Simulation summary

Compound & Space group & Case & Method & Ionization energy [eV] & measured \\
\hline
2H-stannic sulfide & P-3m1, No. 164 & sheet, 4-layer & r²SCAN+D3(BJ) & 6.9 & SnS2 (P-3m1): ionisation energy 6.44 eV (single crystal, 300 K, slight surface contamination, possible band bending, XPS) \\